DFT results

Q: What does r2SCAN meta-GGA give for Sc5Ni2RhIn2 [#127]?
A: The intensity reflection coefficient at 450 nm is 49 %, the intensity reflection coefficient at 550 nm is 49 %, the intensity reflection coefficient at 633 nm is 51 % and the intensity reflection coefficient at 650 nm is 52 %.

Q: What does r2SCAN meta-GGA give for Ru4RhAl5 [#123]?
A: The intensity reflection coefficient at 450 nm is 38 %, the intensity reflection coefficient at 550 nm is 31 %, the intensity reflection coefficient at 633 nm is 46 % and the intensity reflection coefficient at 650 nm is 52 %.

Q: What does r2SCAN meta-GGA give for La4Pb3 [I-43d]?
A: The intensity reflection coefficient at 450 nm is 44 %, the intensity reflection coefficient at 550 nm is 45 %, the intensity reflection coefficient at 633 nm is 46 % and the intensity reflection coefficient at 650 nm is 46 %.

Q: What does r2SCAN meta-GGA give for Y2AsSe [#141]?
A: The intensity reflection coefficient at 450 nm is 25 %, the intensity reflection coefficient at 550 nm is 20 %, the intensity reflection coefficient at 633 nm is 8 % and the intensity reflection coefficient at 650 nm is 6 %.

Task: estimate the r2SCAN meta-GGA result for Sr2PdSn2 [#12].
Answer: intensity reflection coefficient at 450 nm 46 %, intensity reflection coefficient at 550 nm 46 %, intensity reflection coefficient at 633 nm 46 % and intensity reflection coefficient at 650 nm 45 %

Q: What does r2SCAN meta-GGA give for Ba3Pd2Au2Ge4 [#71]?
A: The intensity reflection coefficient at 450 nm is 35 %, the intensity reflection coefficient at 550 nm is 46 %, the intensity reflection coefficient at 633 nm is 53 % and the intensity reflection coefficient at 650 nm is 54 %.

Task: estimate the r2SCAN meta-GGA result for AuSi [#63].
Answer: intensity reflection coefficient at 450 nm 49 %, intensity reflection coefficient at 550 nm 47 %, intensity reflection coefficient at 633 nm 43 % and intensity reflection coefficient at 650 nm 44 %

Task: estimate the r2SCAN meta-GGA result for Li3PrSb2 [#164].
Answer: intensity reflection coefficient at 450 nm 40 %, intensity reflection coefficient at 550 nm 38 %, intensity reflection coefficient at 633 nm 41 % and intensity reflection coefficient at 650 nm 42 %

Task: estimate the r2SCAN meta-GGA result for Pt2B [#194].
Answer: intensity reflection coefficient at 450 nm 49 %, intensity reflection coefficient at 550 nm 51 %, intensity reflection coefficient at 633 nm 54 % and intensity reflection coefficient at 650 nm 55 %

Q: What does r2SCAN meta-GGA give for Y2Fe3Ni [#166]?
A: The intensity reflection coefficient at 450 nm is 52 %, the intensity reflection coefficient at 550 nm is 54 %, the intensity reflection coefficient at 633 nm is 59 % and the intensity reflection coefficient at 650 nm is 60 %.

Task: estimate the r2SCAN meta-GGA result for V3Zn2N [#213].
Answer: intensity reflection coefficient at 450 nm 53 %, intensity reflection coefficient at 550 nm 52 %, intensity reflection coefficient at 633 nm 56 % and intensity reflection coefficient at 650 nm 57 %

Task: estimate the r2SCAN meta-GGA result for BaRh2In9 [#191].
Answer: intensity reflection coefficient at 450 nm 60 %, intensity reflection coefficient at 550 nm 65 %, intensity reflection coefficient at 633 nm 64 % and intensity reflection coefficient at 650 nm 64 %

Q: What does r2SCAN meta-GGA give for MgAu7Ga2Bi2 [#12]?
A: The intensity reflection coefficient at 450 nm is 73 %, the intensity reflection coefficient at 550 nm is 79 %, the intensity reflection coefficient at 633 nm is 80 % and the intensity reflection coefficient at 650 nm is 80 %.

Task: estimate the r2SCAN meta-GGA result for HgPu2O2 [#139].
Answer: intensity reflection coefficient at 450 nm 24 %, intensity reflection coefficient at 550 nm 43 %, intensity reflection coefficient at 633 nm 51 % and intensity reflection coefficient at 650 nm 53 %

Task: estimate the r2SCAN meta-GGA result for PtCuSi [#216].
Answer: intensity reflection coefficient at 450 nm 58 %, intensity reflection coefficient at 550 nm 78 %, intensity reflection coefficient at 633 nm 90 % and intensity reflection coefficient at 650 nm 91 %

Task: estimate the r2SCAN meta-GGA result for La3Cu2Ge3 [#63].
Answer: intensity reflection coefficient at 450 nm 44 %, intensity reflection coefficient at 550 nm 47 %, intensity reflection coefficient at 633 nm 49 % and intensity reflection coefficient at 650 nm 50 %

Q: What does r2SCAN meta-GGA give for Ca2Mg5As3N2 [I4/mmm]?
A: The intensity reflection coefficient at 450 nm is 26 %, the intensity reflection coefficient at 550 nm is 19 %, the intensity reflection coefficient at 633 nm is 14 % and the intensity reflection coefficient at 650 nm is 13 %.

Task: estimate the r2SCAN meta-GGA result for YAg2Al2 [#129].
Answer: intensity reflection coefficient at 450 nm 44 %, intensity reflection coefficient at 550 nm 42 %, intensity reflection coefficient at 633 nm 57 % and intensity reflection coefficient at 650 nm 60 %

Task: estimate the r²SCAN+rVV10 result for Co2SeS3 [#164].
Answer: intensity reflection coefficient at 450 nm 48 %, intensity reflection coefficient at 550 nm 49 %, intensity reflection coefficient at 633 nm 49 % and intensity reflection coefficient at 650 nm 48 %

Task: estimate the r2SCAN meta-GGA result for LaIrZn [#62].
Answer: intensity reflection coefficient at 450 nm 55 %, intensity reflection coefficient at 550 nm 56 %, intensity reflection coefficient at 633 nm 54 % and intensity reflection coefficient at 650 nm 54 %

Task: estimate the r2SCAN meta-GGA result for W2CuAl5 [#123].
Answer: intensity reflection coefficient at 450 nm 54 %, intensity reflection coefficient at 550 nm 49 %, intensity reflection coefficient at 633 nm 49 % and intensity reflection coefficient at 650 nm 49 %

Task: estimate the r2SCAN meta-GGA result for Ba3Mg2In4 [#12].
Answer: intensity reflection coefficient at 450 nm 51 %, intensity reflection coefficient at 550 nm 50 %, intensity reflection coefficient at 633 nm 51 % and intensity reflection coefficient at 650 nm 53 %

Q: What does r2SCAN meta-GGA give for MgAu3Zn2 [#65]?
A: The intensity reflection coefficient at 450 nm is 81 %, the intensity reflection coefficient at 550 nm is 75 %, the intensity reflection coefficient at 633 nm is 71 % and the intensity reflection coefficient at 650 nm is 71 %.

Q: What does r2SCAN meta-GGA give for LaY5Ag6 [#65]?
A: The intensity reflection coefficient at 450 nm is 37 %, the intensity reflection coefficient at 550 nm is 40 %, the intensity reflection coefficient at 633 nm is 53 % and the intensity reflection coefficient at 650 nm is 54 %.

Q: What does r2SCAN meta-GGA give for Mg2PtAu [P4/mmm]?
A: The intensity reflection coefficient at 450 nm is 73 %, the intensity reflection coefficient at 550 nm is 74 %, the intensity reflection coefficient at 633 nm is 76 % and the intensity reflection coefficient at 650 nm is 76 %.

Task: estimate the r2SCAN meta-GGA result for Ca2RhIr3Si4 [#115].
Answer: intensity reflection coefficient at 450 nm 49 %, intensity reflection coefficient at 550 nm 56 %, intensity reflection coefficient at 633 nm 58 % and intensity reflection coefficient at 650 nm 59 %

Q: What does r2SCAN meta-GGA give for Ti6P2N [#12]?
A: The intensity reflection coefficient at 450 nm is 51 %, the intensity reflection coefficient at 550 nm is 54 %, the intensity reflection coefficient at 633 nm is 54 % and the intensity reflection coefficient at 650 nm is 54 %.

Q: What does r2SCAN meta-GGA give for La2RuB10 [#55]?
A: The intensity reflection coefficient at 450 nm is 38 %, the intensity reflection coefficient at 550 nm is 38 %, the intensity reflection coefficient at 633 nm is 39 % and the intensity reflection coefficient at 650 nm is 39 %.

Q: What does r2SCAN meta-GGA give for Y2Rh3CuGe4 [#115]?
A: The intensity reflection coefficient at 450 nm is 39 %, the intensity reflection coefficient at 550 nm is 45 %, the intensity reflection coefficient at 633 nm is 56 % and the intensity reflection coefficient at 650 nm is 58 %.

Task: estimate the r2SCAN meta-GGA result for Y3Rh2Sn [#123].
Answer: intensity reflection coefficient at 450 nm 46 %, intensity reflection coefficient at 550 nm 51 %, intensity reflection coefficient at 633 nm 48 % and intensity reflection coefficient at 650 nm 48 %

Q: What does r2SCAN meta-GGA give for HfMnSi [#189]?
A: The intensity reflection coefficient at 450 nm is 43 %, the intensity reflection coefficient at 550 nm is 53 %, the intensity reflection coefficient at 633 nm is 53 % and the intensity reflection coefficient at 650 nm is 54 %.

Q: What does r2SCAN meta-GGA give for CaIn2Ga2 [#139]?
A: The intensity reflection coefficient at 450 nm is 63 %, the intensity reflection coefficient at 550 nm is 66 %, the intensity reflection coefficient at 633 nm is 63 % and the intensity reflection coefficient at 650 nm is 63 %.